Formula	Case	Functional	Remark	Result
an O vacancy near the interface of amorphous Al2O3 on amorphous InGaZnO4	3.2 Å into the amorphous Al2O3 from interface 1, at a site bonded to 4 Al	HISS	one site in one model; one charge is only metastable; the defect moves or rebonds away from this site; a lower structure may be missing; the same calculation in HSE06 missed its lab check	transition level above valence band of amorphous InGaZnO4 (+2/+1) 4.99 eV; transition level above valence band of amorphous InGaZnO4 (+2/0) 4.55 eV
C on O's site with added F near the interface of amorphous SiO2 on amorphous InGaZnO4 (model 2)	2.0 Å into the amorphous InGaZnO4 from interface 1	TASK	one site in one model; a metastable level in HSE06; includes a wider rearrangement of the stack; the same calculation in HSE06 missed its lab check	transition level above valence band of amorphous InGaZnO4 (+2/+1) 1.23 eV